{"formula": "a-InGaZnO (In:Ga:Zn = 3:2:1)", "case": "In atom (bonded to 4 O; to 5 O without the defect; 1.98 Å from the defect) at an O vacancy (charge 0; the missing O was bonded to 3 In; nearest metals In at 1.7 Å, In at 2.0 Å, In at 2.3 Å, Ga at 3.0 Å and Ga at 3.5 Å)", "xc": "HSE06 on r²SCAN geometries", "remark": "such values missed their lab check, which had only other elements; a learned potential made the glass; the sign means little, as η is near 1", "quadrupole coupling C_Q of ¹¹⁵In [MHz]": -126}
{"formula": "tungsten (W)", "sg": "Im-3m, No. 229", "case": "periodically ordered alloy containing 1 Ga_W per 16 W lattice sites, charge-neutral W15Ga cell with Pm-3m symmetry", "xc": "RPBE", "mean lattice constant a (of the host's cell) [Å]": 3.191}
{"formula": "non-crystalline HfO2 layer over a non-crystalline In2O3 underlayer", "case": "In atom (bonded to 5 O at 2.11 to 2.34 Å; 2.8 Å from the defect's centre; 3.4 Å into the amorphous In2O3 from the interface) at an O vacancy with 2 N in place of 2 O beside it (charge +5; spin moment 1 μB; 0.7 Å into the amorphous In2O3 from the interface) in a stack", "xc": "PBEsol ΔSCF on HSE06 geometries", "remark": "atoms' shifts narrowly missed their lab check; one small model of the interface; the mean of any spin-split line; includes a wider rearrangement of the stack; an unsure alignment; atoms move off their sites; the defect has rebonded away from its first site", "core-level In 3d binding-energy shift (relative to the same atom without the defect) [eV]": 0.71}
{"formula": "ferroelectric Pca2_1 Hf0.5Zr0.5O2(001) film sandwiched between Ti-terminated TiN(111) electrodes under short-circuit conditions", "case": "8 cation planes thick, ordered alloy, rock-salt TiN strained to the film, abrupt single-domain model, polarization relative to cubic fluorite, Al in place of the metal of the electrode's first plane at the top interface, polarized away from the top interface", "xc": "PBEsol on r²SCAN+rVV10 geometries", "remark": "not checked against measurements; the film became distorted at an interface; the reference film became distorted at an interface", "shift of the top interface's electron barrier from the unmodified interface's [eV]": -0.13}
{"formula": "conversion of Ir(acac)(CO)2* to co-adsorbed Ir(acac)(CO)* and CO* on Ir(211) covered beforehand with 7.7 NH per nm²", "case": "1.82 nm² cell, acac: acetylacetonate", "xc": "harmonic transition-state theory on optB88-vdW//rev-vdW-DF2", "remark": "the same calculation in rev-vdW-DF2 missed its lab check on clean surfaces' barriers; the barrier may be far too high, as the path may not begin at the reactant's lowest pose; the surface itself rearranges; the layer rearranges into a higher form than its reference, and a lower one may exist; may be too fast, as any rise to the separated fragments isn't counted", "log10 of the reaction probability per collision from the gas (300 °C, if the layer doesn't block it)": 0.0}
{"formula": "hydroxylated rutile SnO2(110) (OH_t 4.7 nm⁻², OH_br 4.7 nm⁻²)", "case": "Sn atom (in C4H12N2Sn; bonded to 2 N, and to 2 O of the surface) of the adsorbed product of the step O-H* + O-Sn(NMe2)3* → (O)2Sn(NMe2)2* + HNMe2 (earlier: Sn(NMe2)4 binds at O-H and loses NMe2 as HNMe2), adsorbed at a surface density of 0.78 × 10¹⁴ per cm²", "xc": "r²SCAN ΔSCF on r²SCAN+rVV10 geometries", "remark": "not checked against measurements; the product may have lower forms", "core-level Sn 3d5/2 binding-energy shift (relative to Sn bonded to 4 N in gaseous Sn(NMe2)4) [eV]": 0.79, "initial-state part of the Sn 3d5/2 shift (relative to Sn bonded to 4 N in gaseous Sn(NMe2)4) [eV]": 1.62, "final-state (screening) part of the Sn 3d5/2 shift (relative to Sn bonded to 4 N in gaseous Sn(NMe2)4) [eV]": -0.83}
{"formula": "alpha-aluminum oxide", "sg": "R-3c, No. 167", "case": "Os-on-Al substitution, q = 0, S = 1/2, approximately C3 symmetry", "xc": "HSE06", "net spin on all the Al atoms [electrons]": 0.01, "net spin on all the O atoms [electrons]": 0.20, "net spin on all the Os atoms [electrons]": 0.79}
{"formula": "cod* + O* -> cyclo[CH2CH2CHCHCH2CHCHCH]* + OH* on platinum (111)", "case": "cod: 1,5-cyclooctadiene", "xc": "optB88-vdW//rev-vdW-DF2", "remark": "the same calculation in rev-vdW-DF2 missed its lab check", "activation barrier from the separately adsorbed reactants [eV]": 0.99}
{"formula": "AbbA CbbC In2SeTe homobilayer of GaSe-type layers, sequence Te-In-In-Se / Se-In-In-Te from the bottom up", "case": "bottom-up stacking notation, uppercase anions", "xc": "LDA", "remark": "not checked against measurements", "valence band maximum relative to the vacuum above [eV]": -5.302, "conduction band minimum relative to the vacuum above [eV]": -4.550}
{"formula": "a-InGaZnO (In:Ga:Zn = 5:1:6)", "case": "In atom (bonded to 5 O; 3.54 Å from the defect) at two interstitial H from a split H2 (charge 0; as one H on metal and a hydroxyl; the metals nearest to either H are Zn at 1.7 Å, Zn at 1.8 Å, In at 2.7 Å, Zn at 2.7 Å and Zn at 2.7 Å)", "xc": "r²SCAN", "remark": "such values missed their lab check, which had only other elements; a learned potential made the glass", "quadrupole coupling C_Q of ¹¹⁵In [MHz]": 181, "field-gradient asymmetry η": 0.27}
{"formula": "m-hafnia", "case": "Si-on-Hf substitution neighboring a Sc-on-Hf substitution, q = -2, point group C1", "xc": "r²SCAN", "mean distance from Si to 3 O neighbours (for the defect's Si) [Å]": 1.669, "net spin moment [μB]": 1}
{"formula": "Ru in place of one Si atom 0.3 Å below the Si-terminated C49-TiSi2(021) surface", "case": "axes a < c < b", "xc": "RPBE on rescaled rev-vdW-DF2 geometries", "remark": "the same calculation in rev-vdW-DF2 missed its lab check on pure metals; the real surface would probably be partly covered by its own adatoms", "substitution energy (Ru taken from solid Ru, Si returned to solid Si) [eV]": 0.55, "segregation energy (from the like site 5.1 Å deep, negative if this site is favored) [eV]": -0.15}